DFT results

K$_{2}$NaCoN$_{6}$O$_{12}$ (Fm$\bar{3}$), V$_{\mathrm{O}}^{0}$, supercell size: 44 atoms, reference: pure elements; r2SCAN+rVV10; formation energy 2.2 eV
SrTi$_{4}$O$_{8}$ (R$\bar{3}$m), Mn$_{\mathrm{Ti}}$ (site 1 of 2), site fraction 1/8; PBEsol; density of states within about 0.4 eV of the Fermi level 0.467 states/eV per atom; spin polarisation near the Fermi level 20.23 %; net spin moment of the cell 5.612 μB; largest spin moment on one atom 3.950 μB
TiPtS$_{4}$ (P$\bar{3}$m1); HSE06+D3(BJ); computed widest gap near the Fermi level 0.712 eV; computed gap between filled and empty levels 0.712 eV
NbCoGe (F-43m); PBEsol+DMFT; largest lasting moment of a d shell in the paramagnet 0.045 μB; largest instantaneous moment of a d shell 1.715 μB
LaScO3 (P21/m), (001) surface, 12.8 Å film; HSE06; ionization energy 6.2 eV
Ba$_{2}$CaLa$_{3}$Ge$_{3}$Sn$_{3}$ (C2); HSE03; computed band gap 0.0 eV
ordered InP$_{0.875}$As$_{0.125}$ (Amm2); r2SCAN; lattice constant a 4.195 Å; lattice constant b 8.391 Å; lattice constant c 23.69 Å
Ru$_{4}$RhAl$_{5}$, (110) film, parent-cubic {310} orientation, thickness of about 9 Å, with replacement of the outermost aluminum by indium; PBEsol; work function 4.2 eV
double perovskite Ba2MgUO6, H at the O position (HO), on 1 of 18 sublattice sites; PBEsol; lattice constant a 8.348 Å; mean distance from the doped site to its 2 nearest neighbours 2.156 Å; change in volume per atom 0.337 %
Cu$_{2}$ZnGeTeSe$_{3}$ (P1); r2SCAN (remark: doubtful: the gap is so narrow that the bands may be inverted); mean electron effective mass 0.05 m_e
Sc$_{8}$P$_{3}$S$_{4}$ (C2/m), V$_{\mathrm{S}}^{0}$ (site 2 of 3), 30 atoms/cell; LDA; density of states within about 0.4 eV of the Fermi level 0.500 states/eV per atom
Cu$_{2}$HgSiSeTe$_{3}$ (Cm); HISS+SOC; computed widest gap near the Fermi level 0.975 eV; computed gap between filled and empty levels 0.975 eV
ordered Ba$_{0.5}$Sr$_{0.5}$Au$_{2}$ (P6/mmm), (11$\bar{2}$0) facet, 9.5 Å thick film; TASK; work function 2.5 eV
Ti2SnO6 (P-31m), (10-11) surface, 12.4 Å film; PBEsol; computed band gap 2.3 eV
GaPO$_{2}$S$_{2}$ (P1), Sb$_{\mathrm{P}}$, site fraction 1/6; r2SCAN; substitution energy 2.7 eV
CoPdNi2 (R3m), (11-20) surface, 7.7 Å film; PBEsol; mean distance to the nearest neighbour 2.393 Å; distance between the film's outermost nuclei 6.806 Å; shortest distance between two atoms 2.310 Å
ScMnF5 (C2/c), neutral F vacancy (site 1 of 3), 28-atom cell; r2SCAN; computed widest gap near the Fermi level 1.671 eV; computed gap between filled and empty levels 1.671 eV
tetragonal Pt$_{3}$Al (P4/mbm), Ta$_{\mathrm{Pt}}$ (site 3 of 3), site fraction 1/24; r2SCAN+D3(BJ) (remark: doubtful: a label or description may not fit the structure that was computed); substitution energy -1.1 eV
stannite-type Cu$_{2}$HgSnSe$_{4}$, In$_{\mathrm{Sn}}$, site fraction 1/5; rev-vdW-DF2 (remark: doubtful: it includes the strain energy of another functional's geometry); substitution energy -0.3 eV
zinc orthostannate (Cmmm), (110) facet, 14.4 Å thick film; rigid-ion Morse (force field); surface energy 0.8 J/m2
CoCuSnBi (P3m1), V$_{\mathrm{Bi}}^{0}$, supercell size: 36 atoms, reference: pure elements; PBEsol; formation energy 2.4 eV
La2Rh3Zn (R-3m), neutral Rh vacancy, 24-atom cell; r2SCAN+SOC; density of states within about 0.4 eV of the Fermi level 0.473 states/eV per atom
Li2UN2 (P-3m1); PBEsol; lattice constant a 3.448 Å; lattice constant c 5.480 Å
Mo$_{6}$AgSe$_{8}$ Chevrel phase, V$_{\mathrm{Se}}^{0}$ (next to 4 Mo), supercell size: 30 atoms, reference: pure elements; PET-MAD-S 1.6 (machine-learned potential); formation energy 2.0 eV
La2FeSnO6 (R-3), Zr atom occupying a La lattice site, on 1 of 6 sublattice sites; r2SCAN (remark: not the ground state); substitution energy 1.3 eV
AgCu2SbTe4 (I-42m), I substituting for Te, 1 in 20; r2SCAN; substitution energy -0.2 eV
Y$_{3}$Ga$_{2}$Ge$_{2}$ (C2/m); AM05; density of states within about 0.4 eV of the Fermi level 0.557 states/eV per atom
Sc$_{3}$AlSe$_{4}$Te$_{2}$ (C2); MACE-MPA-0 (machine-learned potential); bulk modulus 36 GPa
WSTe (F$\bar{4}$3m), (001) facet, 5.1 Å thick film; r2SCAN; mean distance to the nearest neighbour 2.511 Å; distance between the film's outermost nuclei 3.653 Å; shortest distance between two atoms 2.358 Å
TaNi$_{5}$PdAl (P4/mmm); EAM (force field); energy of mixing from TaPd6Al and TaNi6Al in the P4/mmm structure 77.27 meV/atom
CaZrIr$_{2}$ (P4/mmm), (110) facet, 4.5 Å thick film; LDA; computed band gap 0.0 eV
ordered Ba$_{0.5}$Ca$_{0.5}$O (P4/mmm); LDA; elastic Debye temperature 411.1 K